Compound, System, Method, Remark, Transition level above valence band of monoclinic HfO2 (+2/0) [eV], Transition level above valence band of monoclinic HfO2 (0/-2) [eV]
an O vacancy with added 2 H near the interface of monoclinic HfO2(001) on amorphous SiO2, 5.9 Å into the monoclinic HfO2 from interface 1, HSE, one site in one model; its depth differs with its charge; this method missed its lab check, 4.12, 5.27